{"compound": "α-cristobalite SiO2(101) with 4.9 NH2 per nm²", "system": "full inhibitor layer of butanethiol (bound by BuSH + NH2* → C4H9S* + NH3), 1.63 nm² cell, 4.9 molecules per nm²", "method": "rev-vdW-DF2//r²SCAN+rVV10", "remark": "r2SCAN+rVV10 missed its lab check on layers' densities and losses; the slab has a lower form; this layer may not form", "average reaction energy per molecule [eV]": -0.22, "adsorption reaction energy of the weakest-bound molecule in the layer (negative = exothermic) [eV]": -0.29}
{"compound": "a-Si₃N₄ surface bearing 4.3 NH₂ groups and 4.3 NH groups per nm²", "system": "full inhibitor layer of methanesulfonic acid (bound by MeSO3H + NH2* → CH3SO3* + NH3), 1.16 nm² periodic slab, molecular surface concentration 3.4 nm⁻²", "method": "ωB97M-V//r²SCAN+rVV10", "remark": "r2SCAN+rVV10 missed its lab check on layers' densities and losses; one patch of a glass that a learned potential made; the slab has a lower form", "average reaction energy per molecule [eV]": -1.02, "adsorption reaction energy of the weakest-bound molecule in the layer (negative = exothermic) [eV]": -0.93}
{"compound": "W (110), bare", "system": "full inhibitor layer of pyrrole (bound by pyrrole → C4H4N* + ½ H2), 1.48 nm² periodic slab, molecular surface concentration 4.7 nm⁻²", "method": "rev-vdW-DF2//r²SCAN+rVV10", "remark": "r2SCAN+rVV10 missed its lab check on layers' densities and losses; the full layer is unfavourable at 200 °C and 100 Pa", "average reaction energy per molecule [eV]": -1.17, "adsorption reaction energy of the weakest-bound molecule in the layer (negative = exothermic) [eV]": -0.31}